According to HSE06 hybrid DFT, Sn substituting for Zr (Sn_Zr) in m-ZrO2 (charge +1, spin 1/2, about C1 symmetry, nucleus: Zr with 7 O at 2.04 to 2.25 Å, 2.22 Å from the atom with the most spin) (remark: the isotropic part is numerically unsure by about 3 MHz; the isotropic part lacks core polarization) has a ⁹¹Zr isotropic hyperfine coupling constant of 10.2 MHz.